Computed values

Pd2Si (palladium silicide) (space group P-62m, No. 189), palladium-site vacancy (V_Pd)
functional: r2SCAN meta-GGA
remark: not checked against measurements; the vibrations may not be converged with the k-points; the crystal distorts easily, so it may depend on the cell; may be far off, as the crystal is nearly unstable; an unusually small prefactor, for which the harmonic approximation is untested
harmonic TST attempt frequency (Vineyard) for basal-plane hops: 2.6e-05 THz

the Pd adatom on Si-terminated MnP-type PdSi(100), ideal cut
functional: r2SCAN meta-GGA
remark: not checked against measurements; its lowest form is Pd on Si's site plus Si adatom; a lower path may exist; a lower form of the defect may exist; may not be converged with the cell's size; another, rearranged cut of this plane is lower; this ideal face wouldn't be stable in equilibrium
Vineyard frequency prefactor, [010] crossing hop: 9.6 THz
abs(ν‡), imaginary mode at the transition state, across [010]: 1.0 THz